Simulation summary

ωB97X-D3(BJ) predicts that the ligand redistribution Si(OCH3)4(g) + AlH3(g) → SiH(OCH3)3(g) + AlH2(CH3O)(g) has an activation entropy at 298 K and 1 bar relative to the separated reactants on the singlet surface of -158.9 J/(mol K) and a ZPE contribution to ΔH‡ relative to the separated reactants on the singlet surface of 14.3 kJ mol⁻¹.

harmonic transition-state theory on RPBE//rev-vdW-DF2 gives the reaction Mo((CH3)3CN)2(N(CH3)2)2* → Mo(CH3C(CH2)(CH3)N)((CH3)3CN)(N(CH3)2)2* + H* on Mo(321) precovered with 5.4 Al per nm² (1.67 nm² cell) (remark: may be too fast, as any rise to the separated fragments isn't counted) a log10 of the reactive uptake coefficient per gas-surface collision at T = 300 °C of -23.9.

BEEF-vdW on rescaled rev-vdW-DF2 geometries predicts that substitutional Ge on one Si site 0.4 Å below the Si-terminated TaSi2(10-12) surface (remark: the same calculation in rev-vdW-DF2 missed its lab check on pure metals) has a substitution energy E_sub (Ge on the Si site, elemental solid reference states) of -0.20 eV and an E_seg (vs. equivalent site 4.2 Å deep, negative when this site is preferred) of -0.78 eV.

ωB97X-D3(BJ) gives the ligand redistribution VOCl3(g) + BH3(g) → VH(O)Cl2(g) + BH2Cl(g) a singlet TS entropy with respect to the isolated reactants (step 2 of 2, 298 K, 1 bar) of -149.8 J/(mol K) and a ZPE correction to the TS enthalpy relative to the isolated reactants (singlet surface, step 2 of 2) of 13.6 kJ mol⁻¹.

ωB97M-V//ωB97X-D3(BJ) gives the gas-phase dissociation MgMe(NH2)⁻ → Mg(NH2)⁻ + CH3 (remark: not checked against measurements; the ion is at best metastable) an energy change on dissociation at 0 K of 1.77 eV.

HSE06 on r2SCAN geometries gives an H atom (no metal; nearest O at 2.75 and 2.83 Å; H at 0.746 Å) at an O vacancy holding two H (charge +1; as H2; the missing O was bonded to 3 Ga; nearest metals Ga at 1.7 Å, Ga at 2.6 Å, Ga at 2.8 Å, Ga at 2.9 Å and Ga at 3.4 Å) in gallium zinc oxide (amorphous, 5 Ga per 1 Zn) (remark: not checked against measurements; a learned potential made the glass; this form is never the stable one in HSE06) a ¹H Fermi contact hyperfine coupling of 2.6 MHz, a ¹H hyperfine coupling tensor principal component (smallest in magnitude) of -0.4 MHz, a ¹H hyperfine coupling tensor principal component (intermediate in magnitude) of 0.7 MHz and a ¹H hyperfine interaction along the principal axis of strongest coupling of 7.4 MHz.

r2SCAN+rVV10 predicts that Zn-Si co-doped wurtzite Al0.67Sc0.33N with 8.33% Zn and 8.33% Si on the cation sites (zero external stress, random alloy modelled by one Al24Sc16Si4Zn4N48 SQS, no domain walls) has a frozen-ion piezoelectric constant e33 of -0.59 C m⁻², an internal-strain contribution to the piezoelectric constant e33 of 3.10 C m⁻² and a C33 (clamped-ion) of 373 GPa.

r2SCAN+rVV10 predicts that one Br atom on freestanding N-doped porous graphene (one C₆ ring removed, N substituting for the 6 rim atoms) (at the point of landing) has a separation from the middle plane of the host sheet of 2.18 Å, a net Bader charge of bromine of -0.15 e, a magnetic moment in the PAW sphere of Br of 0.54 μB, a minimum interatomic distance d_min between guest bromine and the sheet's nitrogen of 2.62 Å, a largest sheet-atom displacement of 0.08 Å and a total spin moment Ms of 1 μB.

r2SCAN ΔSCF on r2SCAN+rVV10 geometries gives a C atom (bonded to H, C and N; one of 2 alike) of intact adsorbed imidazole on dehydrated a-SiO2 (strained, exposed Si sites, 1.4 free OH nm⁻²) (at a coverage of 0.69/nm²) (remark: not checked against measurements; one small patch, and a learned potential made the glass; the surface is metastable, as it has a lower form) a core-level C 1s binding-energy shift (relative to C bonded to H, C and N in gaseous imidazole, 1.37 and 1.37 Å from its heavy neighbours) of 1.81 eV, an initial-state part of the C 1s shift (relative to C bonded to H, C and N in gaseous imidazole, 1.37 and 1.37 Å from its heavy neighbours) of 2.60 eV and a final-state (screening) part of the C 1s shift (relative to C bonded to H, C and N in gaseous imidazole, 1.37 and 1.37 Å from its heavy neighbours) of -0.79 eV.

r²SCAN gives substitutional bismuth on the silicon site in zinc-blende GeSi (ordered approximant, net defect charge +1 e) a distance of the bismuth atom from its nominal lattice position of 0.01 Å.

ωB97M-V//ωB97X-D3(BJ) gives gaseous TaO(OiPr)2 (name: diisopropoxooxotantalum) (remark: not checked against measurements) an adiabatic electron affinity (AEA) of 1.02 eV.

B2GP-PLYP-D3(BJ)//ωB97X-D3(BJ) predicts that the gas-phase dissociative ionization e⁻ + isoprene → CH2CHCCH2⁺ + CH3 + 2 e⁻ (parent molecule: 2-methyl-1,3-butadiene) (remark: this method's mean absolute error is over its lab check's limit) has a thermochemical threshold at 0 K of 11.21 eV.

scalar-relativistic CCSD(T) gives an isolated neutral Cd–Ta atom pair (energies in the center-of-mass system, collision at zero impact parameter, lowest state found) (remark: not checked against measurements) a minimum approach distance at an energy of 300 eV of 0.968 Å.

GGA-PBEsol gives the band of the Mo-O stretch of O bonded to Al and Mo (mixed with the Al-O stretch of O bonded to Al and Mo; one mode per cell) at the reacting site after the step MoO2Cl2 → MoO2Cl* + Cl* on bare AlN(10-10) (supercell cross-section 0.9 nm²) (remark: not checked against measurements; the product may have lower forms) a surface-normal component of the infrared intensity per cell of 0.3 km/mol.

harmonic transition-state theory on rev-vdW-DF2 gives the reaction W(C6H6)* → W* + C6H6* on Si-terminated tetragonal WSi2(112) (remark: this method missed its lab check on barriers; only an estimate, as no saddle converged) a log10 of the forward rate coefficient in s⁻¹ at 200 °C of -10.6, a log10 of the forward rate coefficient in s⁻¹ at 300 °C of -6.2, a log10 of the forward rate coefficient in s⁻¹ at 400 °C of -3.1 and a log₁₀(k_−1/s⁻¹), reverse step, per site with θ = 1 for each reacting adsorbate, T = 300 °C of 9.5.

r²SCAN predicts that an O atom (of a hydroxyl; neighbours Ga at 1.94 Å (which has 4 O), Zn at 2.08 Å (4 O), Zn at 2.11 Å (4 O); H at 0.986 Å; 0.99 Å from the defect) at interstitial H (charge +1; as a hydroxyl; nearest metals Zn at 2.5 Å, Ga at 2.5 Å, Zn at 2.5 Å, Ga at 2.7 Å and Zn at 3.0 Å) in amorphous InGaZnO4 with a low mass density of 5.53 g cm⁻³ (remark: not checked against measurements; a learned potential made the glass; without the cell's charged background, about 0.2 eV higher per unit of positive charge; with the core hole its sign may differ) has a ΔEB(O 1s, initial state) with respect to the pristine-film O average of 1.89 eV and a ΔEB(O 1s, initial state) with respect to the same site in the defect-free cell of 2.06 eV.